Calculations on GaAl3P4 (P3m1) with DFT (PBEsol) (remark: without LO-TO splitting) yield a highest zone-center phonon frequency of 457 cm-1.
Calculations on TiSnSe4 (C2/m) with HSEsol+SOC yield a calculated band gap of 0.00 eV.
With DFT (PBEsol), we obtain for Au2AgGa2 (P-3m1) a formation energy of -0.16 eV/atom.
Calculations on Ca2Au3Si (R-3m) with DFT (PBEsol) yield a volume of 19.6 Å³/atom.
Calculations on PdAuZn (I4mm) (+2.25% biaxial strain in the (001) plane) with DFT (PBEsol) yield a calculated band gap of 0.00 eV.
Calculations on Ba2CaSbBr2Cl (P4/mmm) with optB88-vdW yield a volume of 39.5 Å³/atom.
Calculations on CaCu4As2 (R-3m) with DFT (LDA) yield a volume of 15.1 Å³/atom.
With r2SCAN+rVV10, we obtain for ScGaAl3As5 (Imm2) (remark: doubtful) a mean electron effective mass of 1.79 m_e.
Calculations on SrCu2Ga (C2/m) with hybrid DFT (HSE06) yield a calculated band gap of 0.00 eV.
Calculations on GaAl2B2As5 (R3m) with PET-MAD-S 1.6 (machine-learned potential) yield a volume of 19.1 Å³/atom.
Calculations on Cd3Zn3Se2Te4 (Cm) with GW (G0W0 from r2SCAN) yield a calculated smallest direct gap of 1.405 eV.
Calculations on γ′-TaCo3 (+0.75% biaxial strain in the (001) plane) with EAM (force field) yield a lowest optical phonon at the zone centre (negative if imaginary) of 154.7 cm⁻¹.
Calculations on Ir2Al3 (P-3m1) with hybrid DFT (HSE06) yield a volume of 15.4 Å³/atom.
With DFT (PBEsol), we obtain for V2CGe (R3m) a volume of 11.5 Å³/atom.
With DFT (PBEsol), we obtain for ScIn2AlN4 (Amm2) (at 5 GPa) a calculated smallest direct gap of 1.452 eV.
With hybrid DFT (HSE06), we obtain for chromium diarsenide (C2/m) a volume of 14.6 Å³/atom.
With PET-MAD-S 1.6 (machine-learned potential), we obtain for NiAs-type titanium(II) sulfide (-3.6% uniaxial strain along [1-100]) an energy relative to the unstrained cell of 9.661 meV/atom and a uniaxial stress, positive in tension of -5.776 GPa.
Calculations on K3Cl2Br (P-3m1) with DFT (r2SCAN) yield a lowest optical phonon at the zone centre (negative if imaginary) of 67.16 cm⁻¹.
With LAK, we obtain for Pd8Au2AlIn (P-1) (remark: doubtful: it includes the strain energy of another functional's geometry) an energy of mixing from Pd4AuIn and Pd4AuAl in the C2/m structure of 5.459 meV/atom.
With DFT (LDA), we obtain for SrYNO (P4/mmm) a hole mass (harmonic mean over directions) of 0.184 m_e.
Calculations on Sc6InN7 (R-3) with DFT (r2SCAN) yield a mean electron effective mass of 0.39 m_e.
Calculations on In2Ga2AlSb5 (Imm2) with r2SCAN+D3(BJ)-ATM yield a calculated smallest direct gap of 0.522 eV.
With MS-PBEl, we obtain for CaCdBr2 (R-3m) (remark: doubtful: it relaxed to a cell whose proportions differ from the given one's by over 8%) a formation energy of -1.43 eV/atom.
Calculations on Cd4ZnSeTe4 (I-4m2) with r2SCAN+rVV10+SOC yield a volume of 32.0 Å³/atom.
Calculations on CdMoN2 (P63mc) (on the lattice of ZnMoN2) with MS1 yield a calculated band gap of 0.00 eV.
Calculations on LaRhP (I41md) (-1.6% uniaxial strain along [110]) with DFT (r2SCAN) yield a lowest optical phonon at the zone centre (negative if imaginary) of 83.88 cm⁻¹.
With DFT (PBEsol), we obtain for Ga2Al4P3Sb3 (P-4m2) a lowest optical phonon at the zone centre (negative if imaginary) of 47.63 cm⁻¹, a mean lattice thermal conductivity at 300 K of 19.99 W/(m K), a lattice thermal conductivity across the c axis at 300 K of 23.93 W/(m K), a lattice thermal conductivity along the c axis at 300 K of 12.09 W/(m K) and a mean lattice thermal conductivity at 300 K with a single isotope of each element of 20.43 W/(m K).
With r2SCAN+rVV10, we obtain for wurtzite boron nitride an energy relative to the P63/mmc structure of 41.71 meV/atom.
With DFT (r2SCAN), we obtain for Ca3S2Se (Immm) a formation energy of -2.40 eV/atom.
Calculations on La2YTi (Pmmm) with DFT (PBEsol) yield a transverse speed of sound in a polycrystal of 1.863 km/s and an elastic Debye temperature of 202.8 K.
With DFT (r2SCAN), we obtain for CoGe2Al6 (P-62m) a formation energy of -0.12 eV/atom.
Calculations on wurtzite magnesium selenide with DFT (PBEsol) yield a volume of 26.2 Å³/atom.